Calculated properties

PBEsol gives diffusion of the pair of substitutional In and a vacancy on Al sites along the Σ5 (210)[001] symmetric tilt grain boundary in L12 Al3Sc (remark: not checked against measurements) an E_segr vs the same defect in bulk Al3Sc (<0 = bound) of -1.25 eV.

r2SCAN+rVV10 gives diffusion of the interstitial O along the coincidence interface of Al3Sc(111) with two sheets of graphene (surface cell ratio 3:16, relative rotation 30°, residual graphene strain 1.8% / 1.8%) (remark: the same calculation in r2SCAN missed its lab check; an idealized interface) an E_segr vs the same defect in bulk Al3Sc (<0 = bound) of -1.63 eV.